DFT results

At the r2SCAN meta-GGA level, the (100) surface plane of tetragonal InPt2SrGe in P4/nmm shows a work function of 3.75 eV. According to r2SCAN meta-GGA, the (11-22) surface plane of hexagonal Ru3Sc5 in P63/mcm has a work function of 3.50 eV. At the r2SCAN meta-GGA level, the (105) surface plane of orthorhombic La5N4F in Immm shows a work function of 2.26 eV. According to r²SCAN+rVV10, the (130) surface of Zr3AlN in Cmcm has a work function of 3.81 eV. At the r2SCAN meta-GGA level, the (102) surface plane of tetragonal GaCuFe in P4/nmm shows a work function of 4.40 eV. At the r2SCAN meta-GGA level, the (21-31) surface of Zr6AlN in R-3 shows a work function of 4.12 eV. At the r2SCAN meta-GGA level, the (112) surface of WNi3 in I4/mmm (no spin) shows a work function of 5.16 eV. At the r2SCAN meta-GGA level, the (11-20) surface plane of rhombohedral OsTa4 in R-3m shows a work function of 4.71 eV. According to r²SCAN+rVV10, the (110) surface plane of cubic Au7Mg in Fm-3m has a work function of 4.84 eV. According to r2SCAN meta-GGA, the (31-1) surface plane of monoclinic AgLa5Te4 in C2/m has a work function of 2.77 eV. According to r2SCAN meta-GGA, the (100) surface plane of orthorhombic Ni4Co3Zr2 in Fmmm has a work function of 4.03 eV. At the r2SCAN meta-GGA level, the (001) surface plane of tetragonal NbHoGe in P4/nmm shows a work function of 2.30 eV.